{"compound": "NaRhO(AsO4)", "space_group": "C2/c", "method": "r2SCAN", "ΔEf [eV/atom]": -1.35}
{"compound": "LiTaO2", "space_group": "P6_3/mmc", "method": "r2SCAN", "ΔEf [eV/atom]": -2.59}
{"compound": "MgNiCm2O6", "space_group": "R-3", "method": "r²SCAN+U", "ΔEf [eV/atom]": -2.69}
{"compound": "BaNi2Zn3", "space_group": "Cmcm", "method": "r2SCAN", "ΔEf [eV/atom]": -0.23}
{"compound": "Sr2Pt6GeAs", "space_group": "C2/m", "method": "r2SCAN", "ΔEf [eV/atom]": -0.73}
{"compound": "Rb3HClF", "space_group": "P2_1/m", "method": "r²SCAN+rVV10", "ΔEf [eV/atom]": -1.80}
{"compound": "W6Mo5Cr", "space_group": "P-1", "method": "r2SCAN", "ΔEf [eV/atom]": 0.05}
{"compound": "Sc6PtCu2", "space_group": "Immm", "method": "r2SCAN", "ΔEf [eV/atom]": -0.44}
{"compound": "C16H8I2N2O2", "space_group": "P2_1/c", "method": "r²SCAN+rVV10", "ΔEf [eV/atom]": -0.04}
{"compound": "TaV5W4", "space_group": "P4/mmm", "method": "r2SCAN", "ΔEf [eV/atom]": -0.06}
{"compound": "MgPd5Si", "space_group": "P4/mmm", "method": "r2SCAN", "ΔEf [eV/atom]": -0.60}
{"compound": "K2SrZrTe4", "space_group": "P2/m", "method": "r²SCAN+rVV10", "ΔEf [eV/atom]": -1.39}
{"compound": "La2NiAuN", "space_group": "P4/mmm", "method": "r2SCAN", "ΔEf [eV/atom]": -0.89}
{"compound": "Ti3PdC2", "space_group": "P63/mmc", "method": "r2SCAN", "ΔEf [eV/atom]": -0.86}
{"compound": "Cr2Ti3Sb(PO4)6", "space_group": "P1", "method": "r²SCAN+U", "ΔEf [eV/atom]": -2.54}
{"compound": "K3PtF7", "space_group": "P4/mbm", "method": "r2SCAN", "ΔEf [eV/atom]": -2.46}
{"compound": "C12H17NO6", "space_group": "P2_1", "method": "r²SCAN+rVV10", "ΔEf [eV/atom]": -0.45}
{"compound": "CaGa2TeO6", "space_group": "C2/c", "method": "r2SCAN", "ΔEf [eV/atom]": -2.03}
{"compound": "HfAuZn2", "space_group": "F-43m", "method": "r2SCAN", "ΔEf [eV/atom]": -0.30}
{"compound": "Rb2BiCo3F12", "space_group": "C2/m", "method": "r²SCAN+U", "ΔEf [eV/atom]": -2.52}
{"compound": "Cs2KEuF6", "space_group": "P-1", "method": "r2SCAN", "ΔEf [eV/atom]": -3.38}
{"compound": "Cu2Br13", "space_group": "P-1", "method": "r²SCAN+rVV10", "ΔEf [eV/atom]": -0.10}
{"compound": "FrCeAgS3", "space_group": "Cmcm", "method": "r²SCAN+rVV10", "ΔEf [eV/atom]": -1.53}
{"compound": "La2MgZn16", "space_group": "R3m", "method": "r2SCAN", "ΔEf [eV/atom]": -0.30}
{"compound": "Tl4SeS", "space_group": "C2/m", "method": "r²SCAN+rVV10", "ΔEf [eV/atom]": -0.40}
{"compound": "LaCo5Ga7", "space_group": "Imm2", "method": "r2SCAN", "ΔEf [eV/atom]": -0.27}
{"compound": "Rb2ScIO6", "space_group": "R-3m", "method": "r2SCAN", "ΔEf [eV/atom]": -1.77}
{"compound": "C8H22CeCl3O3", "space_group": "P-1", "method": "r²SCAN+rVV10", "ΔEf [eV/atom]": -0.65}
{"compound": "RbCaFe2Br8", "space_group": "P-1", "method": "r²SCAN+U+rVV10", "ΔEf [eV/atom]": -1.30}
{"compound": "Bi3GaSe6", "space_group": "Cmc2_1", "method": "r²SCAN+rVV10", "ΔEf [eV/atom]": -0.44}
{"compound": "ZrRu4Si2", "space_group": "Pnma", "method": "r2SCAN", "ΔEf [eV/atom]": -0.70}
{"compound": "Y2Ni2Cu", "space_group": "Immm", "method": "r2SCAN", "ΔEf [eV/atom]": -0.34}